NiPdGeSi (space group Pm), biaxially strained by +3% in the (001) plane by PBE -> longest Ge bond length in the first coordination shell 2.939 angstrom, strain along the (001) plane normal -2.929 %